According to DFT (r2SCAN), In_Hf defect near the interface between amorphous HfO₂ and the amorphous InGa₃Zn₂O₈ beneath it (5.7 Å into the amorphous HfO2 from interface 2, at a site bonded to 7 O) (remark: one site in one model; a metastable level in HSE06; the glass itself may hold the carrier; involves a charge at which the stack's own anions bond to each other; not converged with the cell's size; the same calculation in HSE06 missed its lab check) has an E_t − E_v (+1/0), a-InGa₃Zn₂O₈ of 0.50 eV.